Simulation summary

NbZr3HfN5(110) surface in I4mm, d_slab = 6.8 Å by LDA -> work function 2.5 eV
Hf2NiZnN in P4/nmm, (100) surface, 8.5 Å film by HSE06 -> work function 3.8 eV
SnGa2AuSr(010) surface in Imm2, d_slab = 9.3 Å by mBEEF -> work function 4.0 eV
BaPdInSn2, (100) film, about 10 Å thick (on the ordered crystal's own axes) by HSE06 -> work function 3.6 eV
SrNi2Si2N in I4/mmm, (100) surface, 7.6 Å film by r2SCAN -> work function 3.5 eV
TiMoC in I41md, (110) surface, 6.0 Å film by r2SCAN -> work function 3.4 eV
TiPtNiZn in I-4m2, (100) surface, 5.7 Å film by WC -> work function 4.1 eV
MnMgP(100) surface in P4/nmm, d_slab = 9.3 Å by HSE06 -> work function 4.2 eV